PtS [P42/mmc] (-1.5% uniaxial strain along [100]) was studied in rev-vdW-DF2, where its strain energy per atom equals 1.919 meV per atom and its uniaxial stress (tension positive) equals -2.207 GPa.
orthorhombic B4P3Sb [Amm2, orthorhombic] (+1.5% strain along [100], no Poisson relaxation) was studied in PBEsol, where its strain energy per atom equals 2.947 meV per atom and its uniaxial stress (tension positive) equals 4.804 GPa.
Within PET-OMat-S (machine-learned potential), Nb2WCN2 [Amm2] (+4.5% shear strain between [010] and [001]) is found to have a strain energy per atom of 13.55 meV per atom and a τ_shear of 8.977 GPa.
Within r²SCAN+D3(BJ)-ATM, rhombohedral SrCO3 [R3m, rhombohedral] (ε_[1-100] = +1%, uniaxial) is found to have a strain energy per atom of 0.498 meV per atom and a uniaxial stress (tension positive) of 1.264 GPa.
orthorhombic AlGaB2N4 [Amm2, orthorhombic] ((001) biaxial strain, ε = -1.5%) was studied in PET-OMat-S (machine-learned potential), where its strain energy per atom equals 5.526 meV per atom and its mean biaxial stress (tension positive) equals -7.182 GPa.
CuAu-I-type MnPt (+1.6% strain along [001], no Poisson relaxation) was studied in r2SCAN, where its strain energy per atom equals 2.920 meV per atom and its uniaxial stress (tension positive) equals 3.916 GPa.
Within HSE03, trigonal B4N2PAs [P3m1, trigonal] ([11-20], [0001] shear strain component = +1.5%) is found to have a strain energy per atom of 1.017 meV per atom and a τ_shear of 2.378 GPa.
AgCuHgSnS4 [I-4] (+1% biaxial strain in the (100) plane) was studied in vdW-DF2, where its strain energy per atom equals 0.596 meV per atom and its mean biaxial stress (tension positive) equals 0.399 GPa.
Within PET-OMat-S (machine-learned potential), half-Heusler PtMgSb ((110) biaxial strain, ε = -1%) is found to have a strain energy per atom of 1.450 meV per atom and a mean biaxial stress (tension positive) of -1.142 GPa.
o-HfO2 [Pca21, orthorhombic] ((100) biaxial strain, ε = -2%) was studied in PET-OMAD-S (machine-learned potential), where its strain energy per atom equals 10.92 meV per atom and its mean biaxial stress (tension positive) equals -7.961 GPa.
Within r²SCAN+SOC, tetragonal PtLaSi [I41md, tetragonal] ((001) biaxial strain, ε = -1.5%) (remark: doubtful) is found to have a strain energy per atom of 5.078 meV per atom.
orthorhombic GaTi2Ge3 [Amm2, orthorhombic] ((001) biaxial strain, ε = +0.8%) was studied in PET-OMAD-S (machine-learned potential), where its strain energy per atom equals 1.674 meV per atom and its mean biaxial stress (tension positive) equals 2.098 GPa.